{"formula": "V₂MoFe(110)", "sg": "Fm3̄m, no. 225", "case": "thickness t = 4.1 Å", "xc": "LDA", "E_vac − E_F [eV]": 4.84}
{"formula": "Fe5Co4Ni", "sg": "P4/m", "case": "(101) surface, 10.3 Å film", "xc": "HSE06", "E_vac − E_F [eV]": 3.97}
{"formula": "WMn₂Ga(110)", "sg": "P4/mmm, no. 123", "case": "thickness t = 6.3 Å", "xc": "PBEsol", "E_vac − E_F [eV]": 4.86}
{"formula": "Y₃Cu₄Zn₂(010)", "sg": "C2/m, no. 12", "case": "thickness t = 4.3 Å", "xc": "LDA", "E_vac − E_F [eV]": 3.04}